Computed values

When MnVBO4 (space group Pnma, #62) is calculated with r2SCAN+U, the volume is 9.5 A^3/atom.
We ran r²SCAN on MgWAg2 (space group P4/nmm) and found that its mass density is 10.25 g/cm³, its energy relative to competing phases is 57 meV per atom, its atomisation energy per atom is 3.92 eV/atom and its electronic DOS g(EF) is 0.32 per eV per atom.
We ran r²SCAN on Rb2TlGaS4 (space group I-42m, #121) and found that its formation enthalpy is -0.98 eV/atom.
We ran r2SCAN+U+rVV10 on FeSeF7 (space group P-3m1, #164) (remark: the magnetic order is undecided) and found that its magnetic moment per atom is 0.19 μ_B/atom.
We ran r2SCAN+rVV10 on NiMnS2 (space group R-3m, #166) and found that its site magnetic moment (max.) is 4.17 μ_B, its μ0M is 0.57 T and its energy change from FM to the most stable non-FM ordering is -259 meV per magnetic atom.
We ran r²SCAN on Mn5ZrO8 (space group C2221) and found that its bulk modulus B0 is 144 GPa.
We ran r2SCAN+U on CaCo3Fe8O16 (space group R3m) and found that its magnetic moment per atom is 1.11 μ_B/atom.
We ran r²SCAN on the (101) facet of KBe5Al4B11O28 (space group P2, #3) and found that its specific surface energy is 1.45 J/m2.
When MgFeCu2 (space group P1) is calculated with r²SCAN, the volume is 13.5 A^3/atom.
We ran r2SCAN+rVV10 on Cu2RuTe3 (space group Cm) and found that its mass density is 8.25 g/cm³, its energy relative to competing phases is 52 meV per atom, its atomisation energy per atom is 3.93 eV/atom and its electronic DOS g(EF) is 0.23 per eV per atom.
We ran r²SCAN on CaMn3Ge (space group P4/nmm, #129) and found that its volume is 18.6 A^3/atom.
When Li6Ir2O7 (space group C2/m, #12) is calculated with HSE, the computed direct band gap is 2.28 eV.
We ran r²SCAN on Y8MnFe4Sc2GaO24 (space group Cc) and found that its site magnetic moment (max.) is 3.85 μ_B, its μ0M is 0.00 T and its energy change from FM to the most stable non-FM ordering is -165 meV per magnetic atom.
When Ba2BiCoO5 (space group Ima2, #46) is calculated with r2SCAN+U, the formation enthalpy is -2.09 eV/atom.
We ran r2SCAN+rVV10 on Cu3AlAs2 (space group Cm, #8) and found that its mass density is 6.19 g/cm³, its energy relative to competing phases is 36 meV per atom, its atomisation energy per atom is 3.88 eV/atom and its electronic DOS g(EF) is 0.23 per eV per atom.
When Ca2GeSiO6 (space group P21/c, #14) is calculated with HSE, the computed band gap Eg is 4.71 eV.
When TiAu4 (space group I4/m, #87) is calculated with r²SCAN, the mass density is 16.34 g/cm³, the energy relative to competing phases is -12 meV per atom and the electronic DOS g(EF) is 0.38 per eV per atom.
When VSe2O6 (space group P4cc, #103) is calculated with r2SCAN+U+rVV10 (remark: the magnetic order is undecided), the site magnetic moment (max.) is 0.72 μ_B, the μ0M is 0.05 T and the energy change from FM to the most stable non-FM ordering is -2 meV per magnetic atom.
When Pd2VF7 (space group P42/mnm, #136) is calculated with r2SCAN+U, the magnetic moment per atom is 0.00 μ_B/atom.
When Sr4CaTi4VN10 (space group P21/m, #11) (double counting: following, bands: pbesol, kelvin: 600) is calculated with PBEsol+DMFT at 600 K, paramagnetic, the computed paramagnetic-phase band gap from dynamical mean-field theory is 0.0 eV, the m*/m_DFT from DMFT is 1.39, the γ per formula unit (DMFT) is 5.0 mJ/(mol K²), the DMFT long-time local moment along one axis in the paramagnetic state, maximum over sites is 0.33 μ_B and the largest DMFT instantaneous on-site magnetic moment (z component) is 1.64 μ_B.
We ran r²SCAN on Sr2NiO4 (space group Fd-3m, #227) and found that its bulk modulus B0 is 105 GPa.
We ran r2SCAN+rVV10 on HgZnS2 (space group Pna21, #33) and found that its mass density is 6.18 g/cm³, its energy relative to competing phases is 26 meV per atom and its atomisation energy per atom is 2.73 eV/atom.
When CoGaSn2Sb3 (space group P-1) is calculated with r2SCAN+rVV10, the mass density is 6.45 g/cm³, the energy relative to competing phases is 80 meV per atom, the atomisation energy per atom is 3.38 eV/atom and the electronic DOS g(EF) is 0.09 per eV per atom.
When Rh2VIn (space group Fm-3m) is calculated with r²SCAN, the site magnetic moment (max.) is 1.85 μ_B, the μ0M is 0.00 T, the absolute spin polarisation at the Fermi level is 0.00 % and the energy change from FM to the most stable non-FM ordering is -16 meV per magnetic atom.